Calculated properties

We ran r2SCAN meta-GGA on the (111) ISF in Au (#225) (short supercell) (remark: rough) and found that its expansion normal to the fault plane is 0.05 angstrom.

We ran r2SCAN meta-GGA on the (110) antiphase boundary in AlAs (#216) (translated parallel to the fault from the ideal position, 10×10²⁰ valence-band holes per cm³) and found that its expansion normal to the fault plane is 0.046 angstrom.

We ran r2SCAN meta-GGA on the coherent twin boundary with (111) as the twin plane in AuCu3 (#221) (2% biaxial compressive strain in the plane) (remark: rough) and found that its expansion normal to the fault plane is 0.01 angstrom.

We ran r2SCAN meta-GGA on an intrinsic (111) stacking fault in compositionally disordered zinc-blende Ga0.25Al0.75Sb (before any segregation) and found that its dilation normal to the fault plane is 0.033 angstrom.

When the halfway point of 1/6[11-2] slip on the (111) plane in random fcc Cu0.833Al0.167 (before any segregation) is calculated with r2SCAN meta-GGA (remark: rough), the dilation normal to the fault plane is 0.05 angstrom.

We ran r2SCAN meta-GGA on the I2 stacking fault on (0001) in a random wurtzite Ga0.5Al0.5N alloy (before any segregation) and found that its dilation normal to the fault plane is 0.027 angstrom.

When the intrinsic stacking fault on (111) in a random diamond-cubic Si0.667Ge0.333 alloy (before any segregation) is calculated with r2SCAN meta-GGA, the dilation normal to the fault plane is 0.039 angstrom.

We ran r2SCAN meta-GGA on an intrinsic (111) stacking fault in compositionally disordered zinc-blende InP0.5As0.5 (before any segregation) and found that its dilation normal to the fault plane is 0.019 angstrom.

We ran r2SCAN meta-GGA on the growth-type intrinsic stacking fault (I1) on (0001) in BeO (#186) (2% biaxial compressive strain in the plane) and found that its expansion normal to the fault plane is 0.005 angstrom and its electron potential-energy step across the fault, towards the cation face is -0.100 eV.

When the coherent twin boundary with (112) as the twin plane in V (#229) (laterally shifted from the ideal geometry, under 2% biaxial tension in the fault plane) is calculated with r2SCAN meta-GGA (remark: rough), the expansion normal to the fault plane is 0.03 angstrom.

We ran r2SCAN meta-GGA on the deformation-type intrinsic stacking fault (I2) on (0001) in OZn (#186) (2×10²⁰ h⁺/cm³ in the valence band) and found that its expansion normal to the fault plane is 0.022 angstrom.

When the (111) ISF in Ag (#225) is calculated with r2SCAN meta-GGA (remark: rough), the expansion normal to the fault plane is 0.02 angstrom.

We ran r2SCAN meta-GGA on the coherent twin boundary with (112) as the twin plane in Ta (#229) (with in-plane displacement from the ideal configuration, normal strain ε⊥ = −3%, including work against constant σ⊥) (remark: rough) and found that its expansion normal to the fault plane is 0.03 angstrom.

We ran r2SCAN meta-GGA on the (0001) intrinsic I2 fault in a disordered hcp Ru0.917Ta0.083 solid solution (before any segregation) (remark: rough) and found that its dilation normal to the fault plane is 0.08 angstrom.

We ran r2SCAN meta-GGA on the coherent twin boundary with (10-11) as the twin plane in Ru (#194) (remark: rough) and found that its expansion normal to the fault plane is 0.06 angstrom.

When the extrinsic stacking fault on (111) in ZnS (F-43m) is calculated with r2SCAN meta-GGA, the expansion normal to the fault plane is 0.018 angstrom and the electron potential-energy step across the fault, towards the cation face is 0.021 eV.

When the shifted (110) APB in TeZn (#216) (after in-plane rigid-body translation from the ideal configuration) is calculated with r2SCAN meta-GGA, the expansion normal to the fault plane is 0.322 angstrom.

When an intrinsic (111) stacking fault in compositionally disordered zinc-blende Cd0.5Mg0.5Te (before any segregation) is calculated with r2SCAN meta-GGA, the dilation normal to the fault plane is 0.01 angstrom.

We ran r2SCAN meta-GGA on the shifted antiphase boundary on (110) in SiC (F-43m) (after sliding sideways from the ideal structure) and found that its expansion normal to the fault plane is 0.189 angstrom.

We ran r2SCAN meta-GGA on the intrinsic stacking fault on (111) in a random zinc-blende ZnSe0.5S0.5 alloy (without segregation) and found that its dilation normal to the fault plane is 0.02 angstrom.

We ran r2SCAN meta-GGA on the (110) antiphase boundary in CdTe (#216) (after in-plane rigid-body translation from the ideal configuration) and found that its expansion normal to the fault plane is 0.142 angstrom.

We ran r2SCAN meta-GGA on the antiphase boundary on (110) in RhAl (Pm-3m) (with a shift of 1/2[1-11], after sliding sideways from the ideal structure, under 3% compressive strain along the plane's normal, counting the work against that constant stress) (remark: rough) and found that its expansion normal to the fault plane is 0.19 angstrom.

When the intrinsic (111) stacking fault in a random A1-type Ir0.75Pt0.25 solid solution (before any segregation) is calculated with r2SCAN meta-GGA (remark: rough), the dilation normal to the fault plane is 0.02 angstrom.

We ran r2SCAN meta-GGA on the antiphase boundary on (112) in AlN (F-43m) (after sliding sideways from the ideal structure, mean of two inequivalent boundaries) and found that its expansion normal to the fault plane is 0.212 angstrom.

When the (111) CTB centred on an anion layer in CNb (#225) is calculated with r2SCAN meta-GGA (remark: rough), the expansion normal to the fault plane is 0.16 angstrom.

When the four-layer hexagonal inclusion on (111) in Si (#227) (for the two interfaces together) is calculated with r2SCAN meta-GGA, the expansion normal to the fault plane is 0.086 angstrom.

When the antiphase boundary on (111) in Ni3Si (Pm-3m) (with a shift of 1/2[1-10]) is calculated with r2SCAN meta-GGA (remark: rough), the expansion normal to the fault plane is 0.04 angstrom.

When the shifted (110) APB in SeZn (#216) (after in-plane rigid-body translation from the ideal configuration) is calculated with r2SCAN meta-GGA, the expansion normal to the fault plane is 0.313 angstrom.

When the coherent twin boundary with (111) as the twin plane in GaSb (#216) (rotation-type twin, compressed by 3% perpendicular to the fault plane, constant-stress enthalpy including the work term) is calculated with r2SCAN meta-GGA, the expansion normal to the fault plane is 0.022 angstrom and the electron potential-energy step across the fault, towards the cation face is -0.006 eV.

When the (111) ISF in BN (#216) (at an electron carrier density ne of 10×10^20 cm^-3) is calculated with r2SCAN meta-GGA, the expansion normal to the fault plane is 0.039 angstrom.

When the coherent twin boundary with (112) as the twin plane in Mo (#229) (2% biaxial compressive strain in the plane) is calculated with r2SCAN meta-GGA (remark: rough), the expansion normal to the fault plane is 0.08 angstrom.

We ran r2SCAN meta-GGA on the (111) ISF in Rh (#225) (3% tensile strain normal to the plane, including the work done against the constant normal stress) (remark: rough) and found that its expansion normal to the fault plane is 0.02 angstrom.